DFT results

Ti₂CN [P4/mmm] was studied in PBEsol, where its heat of formation equals -1.5 eV per atom.